{"compound": "elementary step CH3CHC(O)CHCCHCHCH* + O* → CH3CHC(O)CHCCHCHC* + OH* on Ru(0001)", "method": "RPBE//rev-vdW-DF2", "activation barrier with respect to the separately adsorbed reactants [eV]": 1.51}
{"compound": "the gas-phase reaction W(NtBu)2H2 → W(NtBu)2H + H", "method": "PBE0-D3(BJ)", "r(W-H), leaving ligand, reactant geometry [angstrom]": 1.733, "total WMBO to the leaving ligand": 0.78, "relaxed force constant of the breaking bond [N/m]": 213, "QTAIM charge of the leaving ligand in the reactant [e]": -0.43, "vertical electronic dissociation energy (unrelaxed fragments) [kJ/mol]": 348}
{"compound": "adsorbate-free Mo(110)", "system": "C atom (bonded to H, 2 C and Ru; one of 5 alike) of intact adsorbed RuCpEt(CO)2, coverage 0.89 per nm²", "method": "PBEsol ΔSCF on r2SCAN+rVV10 geometries", "remark": "its lab check passed, but had no case like this", "carbon 1s electron binding energy below the Fermi level after calibration against a single experimental peak [eV]": 284.83}
{"compound": "wurtzite AlN with Ca on 4.17% of the cation sites and Ti on 4.17% of the cation sites", "system": "stress-free, one quasi-random Al44Ca2Ti2N48 cell, single domain", "method": "DFT-LDA", "remark": "the same calculation in r2SCAN+rVV10 missed its lab check", "33 component of the piezoelectric strain tensor d [pm/V]": 7.9, "31 component of the piezoelectric strain tensor d [pm/V]": -3.2, "15 component of the piezoelectric strain tensor d [pm/V]": -3.3, "substrate-clamped piezoelectric response d33,f along c [pm/V]": 5.53}
{"compound": "CaPdIn4", "space_group": "Cmcm", "system": "r2SCAN structure, axes a < c < b", "method": "HSE", "ballistic-limit conductance per cross-sectional area, current crossing the (001) plane [×10¹⁵ S/m²]": 0.442, "ballistic-limit conductance per cross-sectional area, current crossing the (100) plane [×10¹⁵ S/m²]": 0.526, "ballistic-limit conductance per cross-sectional area, current crossing the (010) plane [×10¹⁵ S/m²]": 0.389, "ballistic-limit conductance per cross-sectional area, current crossing the (110) plane [×10¹⁵ S/m²]": 0.523, "ballistic-limit conductance per cross-sectional area, current crossing the (101) plane [×10¹⁵ S/m²]": 0.505, "ballistic-limit conductance per cross-sectional area, current crossing the (011) plane [×10¹⁵ S/m²]": 0.448}
{"compound": "HfF4 (100) surface", "system": "reaction Hf(acac)* + F* + Sn(acac)2(g) → Hf(acac)2* + SnF(acac)(g) at a top Hf atom (originally bonded to 6 F), 1.52 nm² cell", "method": "rev-vdW-DF2//r2SCAN+rVV10", "remark": "not checked against measurements; a state may be metastable", "energy of reaction for ligand uptake [eV]": -0.19}
{"compound": "melt-quenched amorphous InGaZnO4 (quench rate 270 K/ps)", "system": "In atom (with a share of the trapped electrons; neighbours O at 2.07, 2.30 and 2.56 Å; H at 2.07 Å; nearest metal In at 2.84 Å; 1.93 Å from the defect) at an O vacancy holding one H (charge -1; as H on metal; the missing O was bonded to 2 In and 1 Zn; nearest metals In at 1.9 Å, In at 2.0 Å, In at 2.6 Å, Ga at 3.2 Å and Ga at 3.3 Å)", "method": "HSE06 on r2SCAN geometries", "remark": "such values missed their lab check, which had only other elements; a learned potential made the glass; metals trap two of the electrons, and in HSE06 such forms are almost never as stable as charge +1; includes a lasting rearrangement of the glass", "quadrupole coupling constant C_Q of ¹¹⁵In [MHz]": -505, "electric field gradient asymmetry parameter": 0.17}
{"compound": "corundum-type Ga2O3", "system": "Hf-for-Ga substitution (Hf_Ga), charge +1, no free-carrier scattering, 1e20 defects/cm³", "method": "HSE06 (partly with r2SCAN force constants) + T-matrix and Boltzmann transport", "remark": "the same calculation in r2SCAN missed its lab check on dopants that give free carriers", "average mass-only phonon-defect scattering rate at 1.5 THz [ns⁻¹]": 0.87, "average mass-only phonon-defect scattering rate at 2 THz [ns⁻¹]": 4.3, "average mass-only phonon-defect scattering rate at 3 THz [ns⁻¹]": 93, "average mass-only phonon-defect scattering rate at 4 THz [ns⁻¹]": 60, "average mass-only phonon-defect scattering rate at 6 THz [ns⁻¹]": 42, "average mass-only phonon-defect scattering rate at 8 THz [ns⁻¹]": 38}
{"compound": "heterostructure of monolayer MoS2 on polar monolayer CuInP2Se6", "system": "2×2 on 1×1 cells, the polar layer strained to fit, the polar layer's dipole away from MoS2, which lies on its side without the Cu", "method": "rev-vdW-DF2", "remark": "not checked against measurements", "binding energy between the layers [meV Å⁻²]": 17.70, "distance from the top atomic plane of the lower layer to the bottom atomic plane of the upper layer [angstrom]": 3.330, "electrostatic potential step ΔV (upper minus lower vacuum) [V]": -0.437}
{"compound": "MoSi2", "system": "(2 1 -1) surface, C11b structure, unreconstructed, vicinal to (110), second lowest-energy edge termination in PBEsol at midway chemical potentials, whose least coordinated atom is Si with 5 neighbours, with 1 more Si atom per period than the crystal and its terraces would have", "method": "RPBE on rescaled PBEsol geometries", "remark": "not checked against measurements", "work function φ [eV]": 4.90}
{"compound": "electron-impact fragmentation of SnH2(CO) gas into the cation SnH(CO)⁺ and the atomic anion H⁻", "method": "r2SCAN-D4//ωB97X-D3(BJ)", "remark": "not checked against measurements", "thermochemical reaction threshold ΔE(0 K) [eV]": 9.12}
{"compound": "single N-for-O substitution in an amorphous oxide with cation composition In:Ga:Zn = 3:1:2", "system": "charge -1, as a nitride ion, with N bonded to Ga at 1.84 Å, In at 2.12 Å, Zn at 2.12 Å, In at 2.27 Å", "method": "r²SCAN", "remark": "a learned potential made the glass", "highest harmonic frequency from a partial Hessian of the defect atoms only [cm-1]": 733, "Bader effective charge of that N [e]": -1.53}